DFT results

According to r2SCAN+rVV10, Y2CdS4 thiospinel has a calculated density of 3.95 g/cc, an E_hull (compound itself excluded from the hull) of 6 meV/atom and a cohesive energy (E_coh) of 5.14 eV atom⁻¹. In the lab, Y2CdS4 (Fd-3m) shows a density of 3.94 g/cm³ (spinel, X-ray density).

According to r2SCAN, NiPtGa (C2/m) has a calculated density of 13.51 g/cc, an E_hull (compound itself excluded from the hull) of 11 meV/atom, a cohesive energy (E_coh) of 4.88 eV atom⁻¹ and a density of states at the Fermi level of 0.40 per eV per atom.

At the r2SCAN+rVV10 level, rocksalt AgCl shows a calculated band-gap energy of 1.42 eV. Experimentally, it has a band gap of 3.3 eV (approximate).

At the r2SCAN level, AcNi4B (P6/mmm) shows a formation energy from the elements of -0.29 eV atom⁻¹.

According to VASP and PySCF (embedded CASSCF), Cr3+-doped Cs2NaInF6 compressed to 3 GPa has a ²E level of 2.443 eV, a ⁴T_2 absorption band maximum of 1.760 eV and an emitted photon energy of 1.422 eV.

According to HSE06, ZnGa2ZrN4 (P3m1) has a calculated band-gap energy of 2.93 eV.

At the PBE level, LaIr2Sn2 (P4/nmm) shows a magnetization M of 0.00 Bohr magnetons per atom.

According to r2SCAN, HoNiIn2 (Cmcm) has a formation energy from the elements of -0.53 eV atom⁻¹.